{"compound": "Ni₇Li₃Cu₂", "space_group": "#25", "method": "r2SCAN meta-GGA", "volume [Å³ per atom]": 10.9}
{"compound": "HfNb₁₁", "space_group": "#12", "method": "r2SCAN meta-GGA", "lattice constant a [Å]": 4.697, "lattice constant b [Å]": 14.10, "lattice constant c [Å]": 6.653}
{"compound": "RuCd₆", "space_group": "#225", "method": "DFT (PBEsol)", "highest zone-centre vibration of the computed cell [cm⁻¹]": 196.0, "Poisson's ratio (Hill average)": 0.323, "longitudinal speed of sound in a polycrystal [km/s]": 3.881, "transverse speed of sound in a polycrystal [km/s]": 1.984, "elastic Debye temperature [K]": 243.6}
{"compound": "Co₂PtNi₈", "space_group": "#12", "method": "HSE06 hybrid DFT", "remark": "doubtful: it includes the strain energy of another functional's geometry", "formation energy [eV per atom]": -0.12}
{"compound": "Ta2MoPd", "space_group": "P4/mmm", "system": "W substituting for Mo, 1 in 8", "method": "r2SCAN meta-GGA", "density of states within about 0.4 eV of the Fermi level [states/eV per atom]": 0.770}
{"compound": "ZrNi₅As", "space_group": "#123", "system": "Sn_{As} center, 1/4 substitution", "method": "vdW-DF-cx", "density of states within about 0.4 eV of the Fermi level [states/eV per atom]": 0.422}
{"compound": "Mg3Pb4S7", "space_group": "R-3m", "system": "neutral S vacancy (site 2 of 4), 42-atom cell", "method": "r2SCAN+rVV10", "computed widest gap near the Fermi level [eV]": 0.434, "computed gap between filled and empty levels [eV]": 0.434}
{"compound": "(001) Y₅Bi₄S surface", "space_group": "#87", "system": "9.2 Å thick film", "method": "r2SCAN meta-GGA", "density of states within about 0.2 eV of the Fermi level [states/eV per atom]": 0.274}
{"compound": "Hf₈Zn₁₁GaAl₁₂", "space_group": "#69", "method": "DFT (PBEsol)", "remark": "doubtful: the average over energy may be far from the value at the Fermi level itself, and can even change the other way", "density of states within about 0.4 eV of the Fermi level [states/eV per atom]": 0.278}
{"compound": "UO3", "space_group": "P212121", "system": "(100) surface, 13.0 Å film", "method": "HISS", "ionization energy [eV]": 8.55}
{"compound": "V2CrS6", "space_group": "C2/m", "system": "sheet, 1 layer", "method": "rVV10", "cleavage energy [J/m²]": 0.44}
{"compound": "Fe₅CoPdPt₃", "space_group": "#25", "method": "DFT (PBEsol)", "magnetic moment [μB per atom]": 1.70}